Simulation summary

Calculations on an F atom (bonded to 2 Hf of the surface) of reacted BF3 (split into BF2 (on Hf and O) and F (on Hf)) on bare, unpassivated (001) surface of the monoclinic polymorph of HfO2 (surface coverage 0.95 nm⁻²) with r2SCAN ΔSCF on r2SCAN+rVV10 geometries (remark: its lab check passed, but had no case like this; the surface is metastable, as it has a lower form; other products may be lower) yield a BE(F 1s) relative to E_vac of the surface prior to adsorption (single-line experimental calibration) of 690.50 eV.

With PBEsol ΔSCF on r2SCAN+rVV10 geometries, we obtain for an F atom (bonded to 2 Zn of the surface) of reacted F2 (split into 2 × F (on Zn)) on wurtzite ZnO(10-10) bearing 11.9 F per nm² after fluorination (surface coverage 0.75 nm⁻²) (remark: its lab check passed, but had no case like this; the surface is metastable, as it has a lower form; other products may be lower) a BE(F 1s) relative to E_vac of the surface prior to adsorption (single-line experimental calibration) of 691.21 eV.